Calculated properties

r2SCAN+rVV10 run on Si₂P₂O in P3̄m1, no. 164 finished: magnetization M = 0.00 μB per atom
r2SCAN run on BiVO₄ in P2₁/c, no. 14 finished: magnetization M = 0.00 μB per atom
r2SCAN+rVV10 run on NaLi₂Al₃(N₃)₃N₃ in Pmn2₁, no. 31 finished: magnetization M = 0.00 μB per atom
r2SCAN run on MgNiBe4 in F-43m finished: magnetization M = 0.00 μB per atom
r2SCAN run on Si₇P₉H₃ in P3, no. 143 finished: magnetization M = 0.00 μB per atom
optB86b-vdW run on Mg₂In₂S₅ in P3̄m1, no. 164 finished: magnetization M = 0.00 μB per atom
r2SCAN+rVV10 run on SrSnSb₂ in I4̄2d, no. 122 finished: magnetization M = 0.00 μB per atom
r2SCAN+U run on Zn3NiO4 in Cm (remark: the magnetic order is undecided) finished: magnetization M = 0.00 μB per atom
r2SCAN run on Al₂PON₃ in P2₁/m, no. 11 finished: magnetization M = 0.00 μB per atom
r2SCAN run on V3N in P6322 (remark: the magnetic order is undecided) finished: magnetization M = 0.08 μB per atom
r2SCAN+rVV10 run on NaMo₃Tc₃Te₆Se₂ in R3, no. 146 finished: magnetization M = 0.00 μB per atom
r2SCAN run on Cu2Ga3AsSe2S2 in I-4m2 finished: magnetization M = 0.00 μB per atom
r2SCAN+rVV10 run on AgAl(AsO₄)F in Pnna, no. 52 finished: magnetization M = 0.00 μB per atom
r2SCAN run on Sr₂CuAlO₅ in Ima2, no. 46 finished: magnetization M = 0.00 μB per atom
r2SCAN+rVV10 run on Cu2SeS in R3m finished: magnetization M = 0.00 μB per atom
r2SCAN+U run on CaV₂O₆ in P312, no. 149 finished: magnetization M = 0.00 μB per atom
r2SCAN+rVV10 run on Lu₃NbOs₄ in Im3̄m, no. 229 finished: magnetization M = 0.00 μB per atom
r2SCAN run on Ti₄ZnSi₂B₄ in Cmmm, no. 65 finished: magnetization M = 0.00 μB per atom
r2SCAN+U run on CsCuO2 in R-3 finished: magnetization M = 0.00 μB per atom
PBEsol run on MgNi₂Si in Fm3̄m, no. 225 finished: magnetization M = 0.00 μB per atom
r2SCAN run on NiPt₇Si₈ in Pm, no. 6 finished: magnetization M = 0.00 μB per atom
HSE06 run on Cu₅AgAl₆Si₁₁P₂₀Se₄ in P1, no. 1 finished: magnetization M = 0.00 μB per atom
r2SCAN run on Os2Ir3Ga2Al7 in P-4n2 finished: magnetization M = 0.00 μB per atom
r2SCAN run on CsHo₂Te₃ in P3̄m1, no. 164 (remark: 4f moments left out) finished: magnetization M = 0.00 μB per atom
r2SCAN+U run on NiSiO₃ in R3̄, no. 148 finished: magnetization M = 0.00 μB per atom
r2SCAN run on MgCN2 in R-3m finished: magnetization M = 0.00 μB per atom
r2SCAN+U run on KFeO₂ in Pna2₁, no. 33 finished: magnetization M = 0.00 μB per atom
r2SCAN+rVV10 run on ThNi₂Sn₂ in P4/nmm, no. 129 finished: magnetization M = 0.00 μB per atom
r2SCANh run on CdSn₃GeTe₂Se₃ in P3m1, no. 156 finished: magnetization M = 0.00 μB per atom
r2SCAN run on IrP₂ in Pbca, no. 61 finished: magnetization M = 0.00 μB per atom
r2SCAN run on YCo₃O₆ in Cmcm, no. 63 finished: magnetization M = 0.00 μB per atom
r2SCAN run on Zr₃NbNi₂N in Fd3̄m, no. 227 finished: magnetization M = 0.00 μB per atom